Computed values

At the r2SCAN+rVV10 level, the reaction RuO4 → RuO3* + O* at a full inhibitor layer of iodoethane (bound by EtI → C2H4* + I* + ½ H2; 2.5 per nm²), less one molecule per cell, on clean Ru(0001) surface (cell footprint 1.57 nm²) shows a Bader charge on the reacting O atom in the transition state of -0.95 e. According to r2SCAN+rVV10, the reaction AsH3 → AsH2* + H* on amorphous Al2O3 with 7.2 OH per nm² (1.11 nm² cell) (remark: one patch of a glass that a learned potential made; the slab has a lower form) has a Bader charge on the reacting O atom in the transition state of -1.44 e, a Bader charge on the reacting Al atom in the transition state of 2.56 e, a Bader charge on the reacting As atom in the transition state of 1.00 e and a Bader charge on the reacting H atom in the transition state of -0.58 e. At the r2SCAN+rVV10 level, the reaction O-H* + Ru(EtCp)(dmpd) → O-Ru(EtCp)* + Hdmpd (Ru(EtCp)(dmpd) = (2,4-dimethylpentadienyl)(ethylcyclopentadienyl)ruthenium) at a full inhibitor layer of butylphosphonic acid (bound by BuPO3H2 + OH* → PC4H10O3* + H2O; 0.7 per nm²) on methyl-terminated amorphous SiO2 with residual OH (2.8 Si-CH3 and 1.4 OH per nm²), a model of SiOCH (cell footprint 1.45 nm²) (remark: one patch of a glass that a learned potential made; the slab may have a lower form) shows a Bader charge on the reacting O atom in the transition state of -1.42 e, a Bader charge on the reacting H atom in the transition state of 0.46 e, a Bader charge on the reacting Ru atom in the transition state of 0.81 e and a Bader charge on the reacting C atom in the transition state of -0.17 e. According to r2SCAN+rVV10, the etch step *InF4 + *O + HF(g) + HF(g) → *InF4-F + *O-H + HF(g) (HF splitting its H-F bond over InF4 and O, with a second HF as the proton's relay) on fluorinated bixbyite In2O3(111), F areal density 10.1 × 10¹⁴ cm⁻² (simulation cell with a 1.78 nm² cross-section parallel to the surface) (remark: the saddle covers only a later part of the step; the saddle may be that of another motion; the surface has many forms, and lower ones may exist) has a Bader charge on the reacting O atom in the transition state of -1.22 e and a Bader charge on the reacting In atom in the transition state of 2.12 e.